Crystal & Space group & Method & Result \\
\hline
PdTe$_4$V & Cm & r2SCAN+rVV10 & EFG V$_{zz}$ (Pd) 0.74 ×10²¹ V/m²; EFG asymmetry (Pd) 0.82; modulus of the palladium nuclear quadrupole coupling e²Qq/h 11.8 MHz; highest pure quadrupole resonance frequency of palladium 3.20 MHz; EFG V$_{zz}$ (V) 2.92 ×10²¹ V/m²; EFG asymmetry (V) 0.13 \\
Pd6AlTe & P4/mmm & r²SCAN & volume 16 Å³ per atom \\